Calculated properties

Within r2SCAN, Rh6IrPd [C2/m] is found to have a formation energy from the elements of 0.0 eV per atom.

V9NiO15 [No. 2] was studied in r2SCAN+U, where its formation energy from the elements equals -2.4 eV per atom.